Simulation summary

Q: What does r2SCAN give for TaW4MoAs6 (P3m1) (-1.6% uniaxial strain along [0001])?
A: The mean transverse strain is 0.944 %.

Task: estimate the HSE06 result for MgGa2SSe3 (P1) (-1% uniaxial strain along [001]).
Answer: mean transverse strain 0.278 %

Task: estimate the r2SCAN result for SrTaO3 (I4/mcm) (+1% uniaxial strain along [110]).
Answer: mean transverse strain -0.180 %

Q: What does r2SCAN give for Y3PdZn2 (P4/mmm) (+2.4% uniaxial strain along [001])?
A: The mean transverse strain is -0.711 %.

Task: estimate the r²SCAN+rVV10 result for W3Se2Te4 (P3m1) (+1.6% uniaxial strain along [1-100]).
Answer: mean transverse strain -0.279 %

Task: estimate the r2SCAN result for Hf9Ta2NbO3 (P-3m1) (-1.5% uniaxial strain along [0001]).
Answer: mean transverse strain 0.330 %

Q: What does PBEsol give for keatite (SiO2) (P43212) (+0.75% uniaxial strain along [001])?
A: The mean transverse strain is -0.152 %.

Task: estimate the r2SCAN result for Cu8Ga (I4/mmm) (+2% uniaxial strain along [001]).
Answer: mean transverse strain -0.834 %